Task: estimate the DFT (PBEsol) result for Sr2AlTaTe6 (C2/m).
Answer: mean Te-site bond distance (CN = 2) 2.777 angstrom